amorphous SiO2 with 4.1 OH per nm², reaction Mo(CO)6 → Mo(CO)5* + CO at a full inhibitor layer of 1,3-dimethylimidazol-2-ylidene (bound by IMe + H* → C5H9N2*; 0.7 per nm²), 1.45 nm² cell, gas at 10 Pa / transition-state theory on HSE06-D3(BJ)//r2SCAN+rVV10 (remark: not checked against measurements; one patch of a glass that a learned potential made; the slab has a lower form; with estimated vibrations) / Arrhenius activation energy of desorption of the gaseous product (250 °C) 0.14 eV / log10 of the rate constant of desorption of the gaseous product in s⁻¹ (250 °C) 12.1
GaInO4Zn (R3m), ordered structure model, directionally averaged / r2SCAN + Boltzmann transport (3- and 4-phonon and isotope scattering) (remark: not checked against measurements; the real, disordered material conducts heat much less well) / lattice thermal conductivity at 200 K 43.7 W/(m K) / lattice thermal conductivity at 300 K 24.8 W/(m K) / lattice thermal conductivity at 400 K 17.2 W/(m K) / lattice thermal conductivity at 600 K 10.8 W/(m K)